Calculated properties

[RPBE//r2SCAN+rVV10] H-covered Ag(111) at a coverage of 4.6 H atoms/nm², starting from the clean surface, reaction H(g) → H(surface), 0.86 nm² surface cell (remark: r2SCAN+rVV10 missed its lab check): average reaction energy from zero to this coverage = -1.96 eV
[r2SCAN+rVV10] initially bare rutile GeO2(110), after replacing 3.7 O per nm² by S, reaction O(surface) + 1/2 S2(g) → S(surface) + 1/2 O2(g), 1.07 nm² surface cell (remark: not checked against measurements; a rebuilt layer, which a real surface needn't reach; sensitive to the slab's thickness): average reaction energy from zero to this coverage = 1.87 eV
[RPBE//r2SCAN+rVV10] bare GaN(10-10) following fluorine adsorption, 2.0 × 10¹⁴ cm⁻² F added, reaction HF(g) → F(surface) + 1/2 H2(g), 0.99 nm² surface cell (remark: not checked against measurements): average reaction energy from zero to this coverage = 0.04 eV
[r2SCAN+rVV10] S-adsorbed Si(100) (θ = 1.7 S/nm², clean starting surface: p(2×2), buckled dimers), reaction S(g) → S(surface), 1.18 nm² surface cell (remark: this method missed its lab check on metals): average reaction energy from zero to this coverage = -4.97 eV
[HSE06//r2SCAN+rVV10] H-terminated 4H-SiC(000-1) (one H per top C) with 1.0 H per nm² replaced by I, reaction H(surface) + HI(g) → I(surface) + H2(g), 0.98 nm² surface cell (remark: r2SCAN+rVV10 missed its lab check on metals; on the hexagonally stacked one of this polytype's two terraces): average reaction energy from zero to this coverage = 0.60 eV
[RPBE//r2SCAN+rVV10] rearranged form of bare monoclinic ZrO2(001), after replacing 2.8 O per nm² by S, reaction O(surface) + 1/2 S2(g) → S(surface) + 1/2 O2(g), 1.07 nm² surface cell (remark: not checked against measurements): average reaction energy from zero to this coverage = 1.55 eV
[(RPA+rSE)@PBEsol//r2SCAN+rVV10] initially bare α-MoO3(010), after replacing 5.4 O per nm² by S, reaction O(surface) + H2S(g) → S(surface) + H2O(g), 1.29 nm² surface cell (remark: not checked against measurements; rSE may overbind here; the slab may be too thin): average reaction energy from zero to this coverage = 0.00 eV
[r2SCAN+rVV10] initially bare Ta(110), after adsorbing 19.6 O per nm², reaction O(g) → O(surface), 0.92 nm² cell (remark: this method missed its lab check; a rebuilt layer, which a real surface needn't reach): average reaction energy from zero to this coverage = -7.72 eV
[RPBE//r2SCAN+rVV10] Br-covered Mo(211) at a coverage of 12.4 Br atoms/nm², starting from the clean surface, reaction HBr(g) → Br(surface) + 1/2 H2(g), 0.97 nm² surface cell (remark: r2SCAN+rVV10 missed its lab check; a rebuilt layer, which a real surface needn't reach; r2SCAN+rVV10's magnetism here may be an artefact): average reaction energy from zero to this coverage = -0.93 eV
[rev-vdW-DF2//r2SCAN+rVV10] diamond(111), with one H on each top C atom, after adsorbing 18.3 O per nm², reaction O(g) → O(surface), 0.88 nm² cell (remark: r2SCAN+rVV10 missed its lab check on metals): average reaction energy from zero to this coverage = -4.55 eV
[rev-vdW-DF2//r2SCAN+rVV10] initially clean monoclinic WO3(001) with 3.7 × 10¹⁴ O atoms per cm² replaced, each by 2 Cl atoms, reaction O(surface) + Cl2(g) → 2 Cl(surface) + 1/2 O2(g), 1.08 nm² surface cell (remark: not checked against measurements): average reaction energy from zero to this coverage = 0.10 eV
[r2SCAN+rVV10] bare RuAl(110) following chlorine adsorption, 16.0 × 10¹⁴ cm⁻² Cl added, reaction 1/2 Cl2(g) → Cl(surface), 1.00 nm² surface cell (remark: this method missed its lab check; a rebuilt layer, which a real surface needn't reach; r2SCAN+rVV10's magnetism here may be an artefact): average reaction energy from 12.0 per nm² to this coverage = -1.54 eV